Computed values

With HSE06 hybrid DFT, we obtain for a vacancy of Ga next to a vacancy of O in InGaZnO4 (space group P2/m) (Ga and Zn ordered in rows, charge 0, spin 1/2, on the O site with 2 Ga and 2 Zn at a mean 1.99 Å, about C1 symmetry, nucleus: Ga with 5 O at 1.88 to 2.12 Å, 3.86 Å from the atom with the most spin) (remark: the isotropic part lacks core polarization) a smallest-magnitude principal value of the ⁶⁹Ga hyperfine tensor of -8.19 MHz, a ⁶⁹Ga A-tensor eigenvalue of intermediate magnitude of -12.3 MHz and a ⁶⁹Ga A-tensor eigenvalue of largest magnitude of -12.8 MHz.
Calculations on a Zn_Si center in 4H-carborundum (4H polytype, charge -1, spin 1/2, on the hexagonal site of Si, about Cs symmetry, nucleus: Si with 4 C at 1.85 to 1.89 Å, 1.85 Å from the atom with the most spin) with DD-PBE0 on HSE06 geometries yield a local spin population from Voronoi analysis of 0.004 electrons.
Calculations on a La_W center in 2H-tungsten(IV) sulfide (space group P63/mmc) with r2SCAN+rVV10 (remark: this charge state isn't settled) yield a closest lanthanum–sulfur distance, charge state 0 of 2.67 Å and a Δr(La) from the lattice site, q = 0 of 0.02 Å.
Calculations on the gas-phase reaction Hf(NHEt)(NMe2)3 → HfH(NMe2)3 + HN=CHMe with PBE0-D3(BJ) (remark: not checked against measurements; the saddle lies below the separated products) yield a ΔH‡_298K for a single step of 163.2 kJ/mol and a one-step entropy change on activation at 298 K and 1 bar of -26 J/(mol K).